Crystal	Symmetry	System	Theory	Result
HfTiCSi	Pm, No. 6	-	r2SCAN meta-GGA	formation energy -0.81 eV per atom
TaFeAgO6	P312	on the lattice of TaRuAgO6	HSE06 hybrid DFT	net magnetic moment 0.22 μB per atom
RuCo₃Pt₂Ni₂	P4̄m2, No. 115	at 4 GPa	GGA-PBEsol	density of states within about 0.2 eV of the Fermi level 1.353 states/eV per atom; spin polarisation near the Fermi level -28.68 %; largest spin moment on one atom 1.670 μB
AuIn₂	Fm3̄m, No. 225	-	SCAN+rVV10	density of states within about 0.2 eV of the Fermi level 0.281 states/eV per atom; mean Fermi velocity 12.95 10⁵ m/s